Formula; Symmetry; System; Theory; Result
tungsten molybdenum nitride (WMo2N3); P-3m1; uniaxial [0001] strain of +1%; r2SCAN; mean ε_trans -0.295 %
Pd2Fe3 intermetallic; R-3m; -; PBEsol; "density of states N(E) averaged over approximately EF ± 0.2 eV 1.050 states/eV per atom; spin polarization near the Fermi level -70.81 %; maximum spin magnetic moment on a single atom 2.977 Bohr magnetons"